Calculated properties

| formula | case | method | remark | lattice constant a [Å] |
|---|---|---|---|---|
| rock salt AlN with Ga on 4.17% of the cation sites and Y on 4.17% of the cation sites | stress-free, one quasi-random Al44Ga2Y2N48 cell | r²SCAN | not checked against measurements | 4.097 |